Calculated properties

r²SCAN+D4 gives IrO(OH) (Pmn2_1) a mean atomic volume of 8.4 Å³/atom.

GGA-PBE predicts that BaPr3O4N (Cmc2_1) (remark: 4f moments left out) has a net spin moment of 0.00 μB per atom.

r²SCAN predicts that Mg2CdAs2 (P3m1) has a density of 4.75 g/cm^3, a formation energy with respect to competing phases of 33 meV/atom and a cohesive energy of 2.60 eV per atom.

r²SCAN gives Na5Cu4O9 (C2/m) an enthalpy of formation of -1.12 eV per atom.

r²SCAN predicts that cesium chromium triiodide (C2/c) has a largest local moment of 3.69 Bohr magnetons, a volume magnetization μ_0M of 0.00 T and a lowest energy among non-FM spin configurations, referenced to FM of -8 meV per magnetic atom. Experiment gives CsCrI3 (β, Pbcn) an ordered moment of 3.16 μB (for Cr, 1.2 K, neutron diffraction).

GGA-PBEsol predicts that Rb2TlAuS2 (C2/c) has a mean atomic volume of 32.4 Å³/atom.

r²SCAN gives Hf2GeH (I4/mcm) a bulk modulus of 153 GPa.

r²SCAN+rVV10 predicts that KNa4BiO5 (C2/m) has an enthalpy of formation of -1.49 eV per atom.